First-principles data

CaPd<sub>5</sub>Bi<sub>2</sub> (space group Immm, no. 71) / DFT (r2SCAN) / spectral width of the hyperbolic regime 0.00 eV / mean interband ε″ (800–2500 nm) 39
SrY4Pd5 (space group P4/mmm) / DFT (r2SCAN) / spectral width of the hyperbolic regime 0.00 eV / mean interband ε″ (800–2500 nm) 16
Ta<sub>4</sub>Nb<sub>3</sub>Ru (space group P4/mmm, no. 123) / DFT (r2SCAN) / spectral width of the hyperbolic regime 0.00 eV / mean interband ε″ (800–2500 nm) 42
Sc2MgAg2 (space group P4/mbm) / DFT (r2SCAN) / spectral width of the hyperbolic regime 0.00 eV / mean interband ε″ (800–2500 nm) 34
MnNi<sub>6</sub>Sn (space group P-6m2, no. 187) / DFT (r2SCAN) / spectral width of the hyperbolic regime 0.00 eV / mean interband ε″ (800–2500 nm) 42
AcAu<sub>3</sub>Si (space group I4mm, no. 107) / DFT (r2SCAN) / spectral width of the hyperbolic regime 0.00 eV / mean interband ε″ (800–2500 nm) 32
HfTaB<sub>4</sub> (space group Immm, no. 71) / DFT (r2SCAN) / spectral width of the hyperbolic regime 0.00 eV / mean interband ε″ (800–2500 nm) 29
CaNi<sub>6</sub>Cu<sub>6</sub> (space group Immm, no. 71) / DFT (r2SCAN) / spectral width of the hyperbolic regime 0.00 eV / mean interband ε″ (800–2500 nm) 42
Ni<sub>3</sub>CuAl<sub>2</sub> (space group Cmmm, no. 65) / DFT (r2SCAN) / spectral width of the hyperbolic regime 0.00 eV / mean interband ε″ (800–2500 nm) 39
YScMg<sub>4</sub>Zn<sub>2</sub> (space group P-4m2, no. 115) / DFT (r2SCAN) / spectral width of the hyperbolic regime 0.00 eV / mean interband ε″ (800–2500 nm) 23
YAu2Sn2 (space group P21/m) / DFT (r2SCAN) / spectral width of the hyperbolic regime 0.00 eV / mean interband ε″ (800–2500 nm) 44
Cs<sub>2</sub>In<sub>7</sub>Bi (space group P-4m2, no. 115) / DFT (r2SCAN) / spectral width of the hyperbolic regime 0.00 eV / mean interband ε″ (800–2500 nm) 24